Calculated properties

| Compound | System | Theory | Shortest Ge-Rh distance from the solute [Å] | Bader charge of the Ge solute [e] | Voronoi volume of the Ge solute [Å³] |
|---|---|---|---|---|---|
| germanium at the Σ3 (112)[1-10] symmetric tilt grain boundary in fcc rhodium | site of lowest segregation energy, one solute atom per 0.71 nm² | r2SCAN | 2.55 | 0.46 | 13.6 |